Within HISS, O vacancy near the amorphous HfO2/amorphous InGa3Zn2O8 interface (4.4 Å from interface 1 in a-HfO2, coordinated by 3 Hf) (remark: one site in one model; shallow levels aren't counted; the defect moves or rebonds away from this site; a lower structure may be missing) is found to have an only stable charge state within the gap of amorphous InGa3Zn2O8 of 2 e.

H_i near the a-Al2O3/a-InGa3Zn2O8 interface (on the a-InGa3Zn2O8 side, 0.6 Å from interface 1, bonds: 1 O at charge +1, 1 Ga and 1 Zn at charge -1) was studied in HISS (remark: one site in one model; shallow levels aren't counted), where its only stable charge state within the gap of amorphous InGa3Zn2O8 equals 1 e.